Calculated properties

sodium silicide (NaSi) (C2/c) | PBEsol | shortest distance from Na to another atom: 2.848 Å